## Pm-3m BaSnO3(100) on P4/nmm ThOTe(001), fit 2
r2SCAN+rVV10 with HSE06 band edges results
Ev(BaSnO3) - Ev(ThOTe): -1.09 eV
Ec(BaSnO3) - Ec(ThOTe): 0.952 eV

## HgF2(111) on Si(111)
r2SCAN+rVV10 with HSE06 band edges results
Ev(HgF2) - Ev(Si): -1.54 eV
Ec(HgF2) - Ec(Si): -0.175 eV